DFT results

Task: estimate the rVV10 result for MnGeBr4 (C2/m) (with the lattice vectors of MnGeCl4).
Answer: shear modulus (VRH average) 19.10 GPa, E_Hill 51.46 GPa, maximum atom-resolved spin moment 4.433 μ_B and νH 0.347

Q: What does PET-OMat-S (machine-learned potential) give for Be3CdS4 (P-43m)?
A: The shear modulus (VRH average) is 39.49 GPa, the E_Hill is 101.8 GPa, the C11 is 120.7 GPa, the C12 is 59.93 GPa, the C44 is 47.08 GPa and the νH is 0.288.

Q: What does SevenNet-l3i5 (machine-learned potential) give for Mg2Co3Ga (R-3m)?
A: The shear modulus (VRH average) is 40.18 GPa, the E_Hill is 106.8 GPa, the C11 is 164.7 GPa, the C12 is 77.25 GPa, the C13 is 72.74 GPa and the C33 is 163.3 GPa.

Task: estimate the MACE-MPA-0 (machine-learned potential) result for Sc3Ni2Ag (P4/mmm) (on the lattice of Sc3Pd2Ag).
Answer: shear modulus (VRH average) 32.23 GPa, E_Hill 82.75 GPa, C11 111.9 GPa, C12 34.57 GPa, C13 42.54 GPa and C33 110.7 GPa